Calculated properties

With PET-OMAD-S (machine-learned potential), we obtain for the (100) surface of MgC2 (P42/mnm) (11.8 Å film) a specific surface energy of 1.2 J m-2.
Calculations on the C4NbTa4(0 0 1) surface (I4/m, no. 87) (6.7 Å film) with LDA (remark: doubtful: it includes the strain energy of another functional's geometry) yield a specific surface energy of 2.3 J m-2.
With LDA, we obtain for the AlRh2Ti(1 0 0) surface (I4/mmm, no. 139) (8.2 Å film) (remark: doubtful: it includes the strain energy of another functional's geometry) a specific surface energy of 2.5 J m-2.
With SevenNet-0 (machine-learned potential), we obtain for the (001) surface of PdTeI (P42/mmc) (11.2 Å film) a specific surface energy of 0.0 J m-2.